First-principles data

Crystal & Space group & Case & Method & Remark & Result & expt. \\
\hline
Cl1 Li1 N1 Nb1 & P$\bar{6}$m2, no. 187 & - & MACE-MPA-0 (machine-learned potential) & without LO-TO splitting & top optical phonon 607 cm⁻¹ & - \\
Al1 N2 Sc1 & R$\bar{3}$m, no. 166 & - & r2SCAN meta-GGA & - & calculated smallest direct gap 3.014 eV & - \\
S3 W1 & P4/nmm, no. 129 & at 4 GPa & GGA-PBEsol & - & enthalpy relative to the P6/mmm structure -16.93 meV/atom & - \\
Ba2SnPbO6 & P4/mmm & at 2.5 GPa & HSE06 hybrid DFT & - & calculated band gap 0.6 eV & - \\
Ga1 S1 & - & two-dimensional (2D) nanosheet, +1.2% biaxial strain in its plane & PET-OMat-S (machine-learned potential) & - & lowest optical phonon at the zone centre (negative if imaginary) 68.29 cm⁻¹ & - \\
In4P3As & R3m & -1% biaxial strain in the (0001) plane & GGA-PBEsol & - & strain normal to the (0001) plane 0.617 % & - \\
Si2GeSn & P3m1 & +1.2% biaxial strain in the (10-10) plane & GGA-PBE & - & volume 25 Å³ per atom & - \\
In1 La3 Si1 & Pm$\bar{3}$m, no. 221 & - & GGA-PBEsol & - & volume 35 Å³ per atom & - \\
C2 Cu1 Ga1 Sc1 & P$\bar{4}$m2, no. 115 & - & DFT-LDA & - & volume 13 Å³ per atom & - \\
K1 Li1 Nb2 O6 & R3, no. 146 & - & GGA-PBE & - & lattice constant a 5.357 Å; lattice constant c 18.80 Å; density 3.496 g/cm³; mean distance to the nearest neighbour 1.989 Å; shortest distance from K to its first shell of neighbours 2.718 Å; longest distance from K to its first shell of neighbours 2.866 Å & - \\
In2 S1 Se1 & R3m, no. 160 & - & PBE+D3(BJ) & - & lattice constant a 3.949 Å; lattice constant c 24.43 Å; density 5.143 g/cm³; mean distance to the nearest neighbour 2.592 Å & - \\
WO3 & R-3c & - & GW (G₀W₀@PBEsol) & - & calculated smallest direct gap 1.137 eV & WO3 (P21/c): smallest direct gap 3.5 eV (direct optical gap, photoelectrochemical) \\